DFT results

Formula & Symmetry & Functional & Remark & Magnetic moment per atom [Bohr magnetons per atom] & measured \\
\hline
rhombohedral BiFeO$_3$ & - & r²SCAN+U & - & 0.00 & BiFeO3 (perovskite): saturation moment per atom 0.01 μB (in a saturating field, 5 K, weak ferromagnetism of canted antiferromagnet, epitaxial film, SQUID magnetometry) \\
rhombohedral Tl$_2$Zn$_3$SeS$_4$ & R3m & r²SCAN+rVV10 & - & 0.00 & - \\
monoclinic Sr$_2$Pt$_2$In & C2/c & r2SCAN meta-GGA & - & 0.00 & - \\
KBeB3N4 & Pmma & r2SCAN meta-GGA & - & 0.00 & - \\
monoclinic ZrO2 & P21/c & r²SCAN+rVV10 & - & 0.00 & - \\
cubic BaPtP & P2$_1$3 & r2SCAN meta-GGA & - & 0.00 & - \\
monoclinic Cs$_2$SiTe$_4$ & C2/m & r²SCAN+rVV10 & - & 0.00 & - \\
orthorhombic MoBeZn & Imma & DFT (PBE) & - & 0.00 & - \\
hexagonal HfMoGe & P$\bar{6}$2m & r2SCAN meta-GGA & - & 0.24 & - \\
Th2SnPo & Fd-3m & r2SCAN meta-GGA & - & 0.00 & - \\
orthorhombic BiI$_2$Br & Imm2 & r2SCAN meta-GGA & - & 0.00 & - \\
Li2BiSe2Br & P-3m1 & DFT (PBEsol) & - & 0.00 & - \\
cubic Ba$_2$RhPaO$_6$ & Fm$\bar{3}$m & r2SCAN meta-GGA & - & 0.00 & - \\
alpha-CsReO4 & I41/amd & r2SCAN meta-GGA & - & 0.00 & - \\
rhombohedral InSeI & R3m & HSE06+D3 & - & 0.00 & - \\
cubic Y$_4$CdTe$_3$ & Pm$\bar{3}$m & r²SCAN+rVV10 & - & 0.00 & - \\
trigonal Ba$_{15}$Be$_4$O$_{12}$Te$_7$ & P$\bar{3}$m1 & r2SCAN meta-GGA & - & 0.00 & - \\
orthorhombic PbF$_2$ & Amm2 & r2SCAN meta-GGA & - & 0.00 & - \\
hexagonal ThCoSb & P6$_3$mc & r2SCAN meta-GGA & the magnetic order is undecided & 0.00 & - \\
NaSn & P4/mmm & r²SCAN+rVV10 & - & 0.00 & - \\
orthorhombic RbF$_3$ & Cmcm & r²SCAN+rVV10 & - & 0.00 & - \\
SmCuO2 & R-3m & r2SCAN meta-GGA & 4f moments left out & 0.00 & - \\
tetragonal KReO$_4$ & I4$_1$/a & r2SCAN meta-GGA & - & 0.00 & - \\
SrSnAs & P4/nmm & r2SCAN meta-GGA & - & 0.00 & - \\